Crystal, System, Theory, Remark, Result
gas-phase reaction Si(NMe2)3(OSiMe3) → Si(NMe2)3 + OSiMe3, -, a collision-limit estimate on CCSD(T)//PBE0-D3(BJ), not checked against measurements, log10 of an upper bound on the high-pressure rate constant in s⁻¹ (200 °C) -44.7; log10 of an upper bound on the high-pressure rate constant in s⁻¹ (300 °C) -33.2; log10 of an upper bound on the high-pressure rate constant in s⁻¹ (400 °C) -25.1
gas-phase reaction [WF5]2 → 2 WF5, -, a collision-limit estimate on PBE0-D3(BJ), not checked against measurements; a ground state's spin is unsure, log10 of an upper bound on the high-pressure rate constant in s⁻¹ (200 °C) 6.5; log10 of an upper bound on the high-pressure rate constant in s⁻¹ (300 °C) 8.9; log10 of an upper bound on the high-pressure rate constant in s⁻¹ (400 °C) 10.5
gas-phase reaction Ga(CH2tBu)Cl2 → GaCl2 + CH2tBu, -, a collision-limit estimate on r2SCAN-D4//PBE0-D3(BJ), not checked against measurements, log10 of an upper bound on the high-pressure rate constant in s⁻¹ (200 °C) -10.9; log10 of an upper bound on the high-pressure rate constant in s⁻¹ (300 °C) -5.5; log10 of an upper bound on the high-pressure rate constant in s⁻¹ (400 °C) -1.6
gas-phase reaction MgCp2(NHMe2) → MgCp2 + HNMe2, -, a collision-limit estimate on ωB97M(2)//PBE0-D3(BJ), not checked against measurements, log10 of an upper bound on the high-pressure rate constant in s⁻¹ (200 °C) 12.2
gas-phase reaction TiCp2(OtBu)2 → TiCp2(OtBu) + OtBu, -, a collision-limit estimate on ωB97M(2)//PBE0-D3(BJ), not checked against measurements, log10 of an upper bound on the high-pressure rate constant in s⁻¹ (200 °C) -10.6; log10 of an upper bound on the high-pressure rate constant in s⁻¹ (300 °C) -5.2; log10 of an upper bound on the high-pressure rate constant in s⁻¹ (400 °C) -1.3
gas-phase reaction [LaMe3]2 → 2 LaMe3, -, a collision-limit estimate on PBE0-D3(BJ), not checked against measurements, log10 of an upper bound on the high-pressure rate constant in s⁻¹ (200 °C) -5.2; log10 of an upper bound on the high-pressure rate constant in s⁻¹ (300 °C) -1.0; log10 of an upper bound on the high-pressure rate constant in s⁻¹ (400 °C) 1.9
gas-phase reaction ZrCl3(NSi2H6) → ZrCl3 + NSi2H6, NSi2H6: disilylamido, a collision-limit estimate on PBE0-D3(BJ), not checked against measurements, log10 of an upper bound on the high-pressure rate constant in s⁻¹ (200 °C) -29.0; log10 of an upper bound on the high-pressure rate constant in s⁻¹ (300 °C) -20.5; log10 of an upper bound on the high-pressure rate constant in s⁻¹ (400 °C) -14.6
gas-phase reaction ZrCl3(StBu) → ZrCl3 + StBu, -, a collision-limit estimate on CCSD(T)//PBE0-D3(BJ), not checked against measurements, log10 of an upper bound on the high-pressure rate constant in s⁻¹ (200 °C) -19.9; log10 of an upper bound on the high-pressure rate constant in s⁻¹ (300 °C) -13.1; log10 of an upper bound on the high-pressure rate constant in s⁻¹ (400 °C) -8.3
the gas-phase reaction Si(NMe2)(OiPr)3 → Si(OiPr)3 + NMe2, -, a collision-limit estimate on r2SCAN-D4//PBE0-D3(BJ), not checked against measurements, log10 of an upper bound on the high-pressure rate constant in s⁻¹ (200 °C) -22.8; log10 of an upper bound on the high-pressure rate constant in s⁻¹ (300 °C) -15.2; log10 of an upper bound on the high-pressure rate constant in s⁻¹ (400 °C) -9.9
the gas-phase reaction ZnCl(Me-amd) → Zn(Me-amd) + Cl, "Me-amd: N,N'-dimethylacetamidinato", a collision-limit estimate on ωB97M-V//PBE0-D3(BJ), not checked against measurements, log10 of an upper bound on the high-pressure rate constant in s⁻¹ (200 °C) -33.5; log10 of an upper bound on the high-pressure rate constant in s⁻¹ (300 °C) -24.7; log10 of an upper bound on the high-pressure rate constant in s⁻¹ (400 °C) -18.5
gas-phase reaction [ZnH(OiPr)]2 → 2 ZnH(OiPr), -, a collision-limit estimate on ωB97M-V//PBE0-D3(BJ), not checked against measurements, log10 of an upper bound on the high-pressure rate constant in s⁻¹ (200 °C) 0.2; log10 of an upper bound on the high-pressure rate constant in s⁻¹ (300 °C) 3.4; log10 of an upper bound on the high-pressure rate constant in s⁻¹ (400 °C) 5.7
gas-phase reaction BCl2(hfac) → BCl2 + hfac, hfac: hexafluoroacetylacetonato, a collision-limit estimate on ωB97M(2)//PBE0-D3(BJ), not checked against measurements, log10 of an upper bound on the high-pressure rate constant in s⁻¹ (200 °C) -38.4; log10 of an upper bound on the high-pressure rate constant in s⁻¹ (300 °C) -28.0; log10 of an upper bound on the high-pressure rate constant in s⁻¹ (400 °C) -20.7
gas-phase reaction InMe2Cl → InMeCl + Me, -, a collision-limit estimate on ωB97M(2)//PBE0-D3(BJ), not checked against measurements, log10 of an upper bound on the high-pressure rate constant in s⁻¹ (200 °C) -11.2; log10 of an upper bound on the high-pressure rate constant in s⁻¹ (300 °C) -6.0; log10 of an upper bound on the high-pressure rate constant in s⁻¹ (400 °C) -2.4
the gas-phase reaction TaCl4(OH) → TaCl4 + OH, -, a collision-limit estimate on ωB97M-V//PBE0-D3(BJ), not checked against measurements, log10 of an upper bound on the high-pressure rate constant in s⁻¹ (200 °C) -27.4; log10 of an upper bound on the high-pressure rate constant in s⁻¹ (300 °C) -19.6; log10 of an upper bound on the high-pressure rate constant in s⁻¹ (400 °C) -14.0
gas-phase reaction Ti(NMe2)3(iPr-amd) → Ti(NMe2)3 + iPr-amd, "iPr-amd: N,N'-diisopropylacetamidinato", a collision-limit estimate on r2SCAN-D4//PBE0-D3(BJ), not checked against measurements, log10 of an upper bound on the high-pressure rate constant in s⁻¹ (200 °C) -19.3; log10 of an upper bound on the high-pressure rate constant in s⁻¹ (300 °C) -12.2; log10 of an upper bound on the high-pressure rate constant in s⁻¹ (400 °C) -7.2
gas-phase reaction BCpCl2 → BCpCl + Cl, -, a collision-limit estimate on PBE0-D3(BJ), not checked against measurements, log10 of an upper bound on the high-pressure rate constant in s⁻¹ (200 °C) -34.8; log10 of an upper bound on the high-pressure rate constant in s⁻¹ (300 °C) -25.8; log10 of an upper bound on the high-pressure rate constant in s⁻¹ (400 °C) -19.4
gas-phase reaction SiEt(NMe2)3 → SiEt(NMe2)2 + NMe2, -, a collision-limit estimate on ωB97M-V//PBE0-D3(BJ), not checked against measurements, log10 of an upper bound on the high-pressure rate constant in s⁻¹ (200 °C) -25.2; log10 of an upper bound on the high-pressure rate constant in s⁻¹ (300 °C) -17.2; log10 of an upper bound on the high-pressure rate constant in s⁻¹ (400 °C) -11.7
gas-phase reaction InCl3(NMe3) → InCl3 + NMe3, -, a collision-limit estimate on CCSD(T)//PBE0-D3(BJ), not checked against measurements, log10 of an upper bound on the high-pressure rate constant in s⁻¹ (200 °C) 1.4; log10 of an upper bound on the high-pressure rate constant in s⁻¹ (300 °C) 4.4; log10 of an upper bound on the high-pressure rate constant in s⁻¹ (400 °C) 6.5
the gas-phase reaction InBr3(AsH3) → InBr3 + AsH3, -, a collision-limit estimate on CCSD(T)//PBE0-D3(BJ), not checked against measurements, log10 of an upper bound on the high-pressure rate constant in s⁻¹ (200 °C) 11.5; log10 of an upper bound on the high-pressure rate constant in s⁻¹ (300 °C) 12.4; log10 of an upper bound on the high-pressure rate constant in s⁻¹ (400 °C) 13.1
gas-phase reaction MoF5(hmds) → MoF5 + hmds, hmds: bis(trimethylsilyl)amido, a collision-limit estimate on ωB97M-V//PBE0-D3(BJ), "not checked against measurements; unsure, as CCSD(T) disagrees", log10 of an upper bound on the high-pressure rate constant in s⁻¹ (200 °C) -2.8; log10 of an upper bound on the high-pressure rate constant in s⁻¹ (300 °C) 1.5; log10 of an upper bound on the high-pressure rate constant in s⁻¹ (400 °C) 4.5
gas-phase reaction Fe(mmp)2 → Fe(mmp) + mmp, mmp: 1-methoxy-2-methyl-2-propoxo, a collision-limit estimate on ωB97M-V//PBE0-D3(BJ), not checked against measurements, log10 of an upper bound on the high-pressure rate constant in s⁻¹ (200 °C) -30.0; log10 of an upper bound on the high-pressure rate constant in s⁻¹ (300 °C) -21.1; log10 of an upper bound on the high-pressure rate constant in s⁻¹ (400 °C) -14.8
gas-phase reaction Co(C2Me2)(CO)2(NO) → Co(C2Me2)(CO)(NO) + CO, C2Me2: 2-butyne, a collision-limit estimate on ωB97M(2)//PBE0-D3(BJ), not checked against measurements; the functionals disagree widely, log10 of an upper bound on the high-pressure rate constant in s⁻¹ (200 °C) 4.2; log10 of an upper bound on the high-pressure rate constant in s⁻¹ (300 °C) 6.4; log10 of an upper bound on the high-pressure rate constant in s⁻¹ (400 °C) 8.0
gas-phase reaction BaH2 → BaH + H, -, a collision-limit estimate on PBE0-D3(BJ), not checked against measurements, log10 of an upper bound on the high-pressure rate constant in s⁻¹ (200 °C) -10.0; log10 of an upper bound on the high-pressure rate constant in s⁻¹ (300 °C) -5.6; log10 of an upper bound on the high-pressure rate constant in s⁻¹ (400 °C) -2.5
gas-phase reaction Rh(acac)(chd) → Rh(chd) + acac, "acac: acetylacetonato, chd: 1,3-cyclohexadiene", a collision-limit estimate on ωB97M(2)//PBE0-D3(BJ), not checked against measurements; a structure keeps a stray imaginary mode, log10 of an upper bound on the high-pressure rate constant in s⁻¹ (200 °C) -30.0; log10 of an upper bound on the high-pressure rate constant in s⁻¹ (300 °C) -21.0; log10 of an upper bound on the high-pressure rate constant in s⁻¹ (400 °C) -14.6